Calculated properties

C11H8F7N2O3PS (Pc) was studied in r2SCAN+rVV10, where its electron effective mass equals 26.00 electron masses.
Within r2SCAN+rVV10, RbTlHgCl4 (P21/m) is found to have an electron mass (at 2° from c) of 0.76 m_e, an electron mass (along b) of 1.6 m_e and an electron mass (at 2° from the normal to the bc plane) of 3.8 m_e.
CaPd<sub>6</sub>Bi<sub>2</sub> (P-3m1, No. 164) was studied in r2SCAN, where its volume equals 18.9 Å³ per atom.
Within r2SCAN, Ba<sub>3</sub>Pt<sub>2</sub>Ga<sub>4</sub> (C2/m, No. 12) is found to have an absorption of a small sphere in water (400 to 700 nm) of 23 μm²/μm³ and an absorption of a small sphere in water (700 to 1350 nm) of 6.6 μm²/μm³.
Within r2SCAN, Ba<sub>2</sub>Rh<sub>3</sub>AuSn<sub>4</sub> (P-4m2, No. 115) is found to have a reflectance (450 nm) of 43 %, a reflectance (550 nm) of 56 %, a reflectance (633 nm) of 62 % and a reflectance (650 nm) of 61 %.
KBe<sub>3</sub>VF<sub>9</sub> (P-6c2, No. 188) was studied in r2SCAN+U, where its electrons per atom (filled shells, K 3p) equals 6.0, its band centre from the valence band top (filled shells, K 3p) equals -14.06 eV, its electrons per atom (filled shells, V 3d) equals 3.4, its band centre from the valence band top (filled shells, V 3d) equals -0.58 eV, its electrons per atom (filled shells, F 2p) equals 5.6 and its band centre from the valence band top (filled shells, F 2p) equals -6.71 eV.
Cu<sub>3</sub>SF<sub>2</sub> (Imm2, No. 44) was studied in r2SCAN, where its wavelength (dip in reflectance) equals 440 nm and its reflectance (dip in reflectance) equals 18 %.
Within r2SCAN+U, Ba<sub>3</sub>MnTi<sub>2</sub>O<sub>8</sub> (P-3m1, No. 164) is found to have a quadrupole coupling size (Ti) of 27.5 MHz and a highest NQR line (Ti) of 5.90 MHz.
Within r2SCAN, Sc<sub>2</sub>AuC (P6<sub>3</sub>/mmc, No. 194) is found to have a unscreened plasma energy of free electrons of 2.95 eV, a least unscreened plasma energy over polarisations of 1.64 eV, a lowest plasmon of 1.24 eV, a width of clear window above plasmon of 0.00 eV, a sunlight absorbed by an opaque piece of 51 % and a daylight through a 10 nm film of 18 %.
Within r2SCAN, Ba<sub>3</sub>Ni<sub>2</sub>Zn (Pnma, No. 62) is found to have a states at the Fermi level of 0.57 per eV per atom.
Within r2SCAN, Nb<sub>2</sub>Rh<sub>3</sub>Pd<sub>3</sub> (Pmmm, No. 47) is found to have an interband ε2 (3 eV) of 33 and an interband ε2 (5 eV) of 7.5.
Ba<sub>3</sub>AgGa<sub>4</sub> (Pmmn, No. 59) was studied in r2SCAN, where its nearest neighbours (Ga–Ga) equals 2.65 Å, its nearest neighbours (Ag–Ga) equals 2.71 Å and its nearest neighbours (Ba–Ag) equals 3.22 Å.